Computed values

Within rMS-RPBEl, Au5SiP (P4/mmm) is found to have an electronic DOS in a window of about ±0.2 eV centered on the Fermi energy of 0.287 states/eV per atom.